Computed values

| crystal | system | functional | remark | initial-state Zn 1s binding-energy shift (relative to its element's mean in the defect-free film) [eV] | initial-state Zn 1s binding-energy shift (relative to the same atom without the defect) [eV] |
|---|---|---|---|---|---|
| amorphous InGaZnO4 | Zn atom (bonded to 3 O; to 4 O without the defect; 2.32 Å from the defect) at an O vacancy (charge 0; the missing O was bonded to 1 In, 1 Ga and 1 Zn; nearest metals In at 1.4 Å, Ga at 1.6 Å, Zn at 2.3 Å, Zn at 2.8 Å and Zn at 3.0 Å) | r2SCAN | not checked against measurements; a learned potential made the glass; with the core hole its sign may differ | 1.14 | 1.11 |